{"compound": "amorphous oxide with a metal composition of In:Ga:Zn = 1:4:1", "system": "O atom (neighbours Ga at 1.83 Å (which has 4 O), Zn at 1.95 Å (4 O), Ga at 1.96 Å (3 O); 2.96 Å from the defect) at an O vacancy holding one H (charge -1; as H on metal; the missing O was bonded to 1 In and 2 Ga; nearest metals Ga at 1.5 Å, In at 1.6 Å, Ga at 2.3 Å, Ga at 3.3 Å and Zn at 3.6 Å)", "method": "LAK ΔSCF on r2SCAN geometries", "remark": "not checked against measurements; a learned potential made the glass; metals trap two of the electrons, and in HSE06 such forms are almost never as stable as charge +1; without the cell's charged background, about 0.2 eV higher per unit of positive charge", "oxygen 1s core-level binding energy minus its mean value in the film without defects [eV]": 0.27}
{"compound": "Cu(111) slab, initially bare, with O surface coverage of 9.1 atoms per square nanometre", "system": "0.66 nm² cell", "method": "r2SCAN+rVV10", "remark": "a rebuilt layer, which a real surface needn't reach; from a provisional projection", "mean ICOHP in the starting surface of the copper–copper back bonds that remain intact, surface Cu subsequently bonded to 1 added O [eV]": -0.83, "post-modification mean ICOHP of surviving Cu-Cu back bonds at surface Cu bonded to 1 added O [eV]": -0.72}